{"compound": "BaPdSiGe2", "space_group": "I4mm, #107", "method": "HSE06", "electronic DOS in a window of about ±0.2 eV centered on the Fermi energy [states/eV per atom]": 0.334}